First-principles data

DFT (r2SCAN) run on Hg2Sb4O5Br4 in C2 finished: energy relative to competing phases = 22 meV/atom
DFT (r2SCAN) run on LiTiPd2 in I4/mmm finished: energy relative to competing phases = 15 meV/atom, DOS at the Fermi level = 0.55 per eV per atom
DFT (r2SCAN) run on Li2PtP2 in P4/mbm finished: energy relative to competing phases = -4 meV/atom, DOS at the Fermi level = 0.26 per eV per atom
r2SCAN+rVV10 run on NaAlTe2 in Pna21 finished: energy relative to competing phases = 18 meV/atom
DFT (r2SCAN) run on LaCo4Si3P9 in R3 finished: energy relative to competing phases = 27 meV/atom
DFT (r2SCAN) run on CsNa2HSe2 in I4mm finished: energy relative to competing phases = 36 meV/atom
DFT (r2SCAN) run on YZrCN in P4/mmm finished: energy relative to competing phases = 105 meV/atom, DOS at the Fermi level = 0.07 per eV per atom
r2SCAN+rVV10 run on ScBC in P-6m2 finished: energy relative to competing phases = 23 meV/atom, DOS at the Fermi level = 0.09 per eV per atom
DFT (r2SCAN) run on IrPtB in Fddd finished: energy relative to competing phases = -45 meV/atom, DOS at the Fermi level = 0.39 per eV per atom
DFT (r2SCAN) run on CuPSe in Cc finished: energy relative to competing phases = 19 meV/atom
DFT (r2SCAN) run on Mo5Re3 in P-4m2 finished: energy relative to competing phases = 23 meV/atom
DFT (r2SCAN) run on La2MgZrO6 in P21/c finished: energy relative to competing phases = 11 meV/atom
r2SCAN+rVV10 run on CaGeP2S6 in P21 finished: energy relative to competing phases = 24 meV/atom
DFT (r2SCAN) run on Sc5Tl3 in P63/mcm finished: energy relative to competing phases = 9 meV/atom
HSE06+D3 run on Sn2TeBr2 in R-3m finished: energy relative to competing phases = 59 meV/atom
rev-vdW-DF2 run on AcSbTe in P4/nmm finished: energy relative to competing phases = 6 meV/atom, DOS at the Fermi level = 0.22 per eV per atom